First-principles data

Q: What does GFN1-xTB (tight binding) give for GaInN2 (P3m1) (-3% equibiaxial strain in (11-20))?
A: The E_strained − E_unstrained is 13.83 meV/atom and the mean biaxial stress (tension positive) is -5.056 GPa.

Task: estimate the LAK result for Cd3Au (Pm-3m).
Answer: density of states N(E) averaged over approximately E_F ± 0.2 eV 0.260 states/eV per atom and average v_F 14.43 10⁵ m/s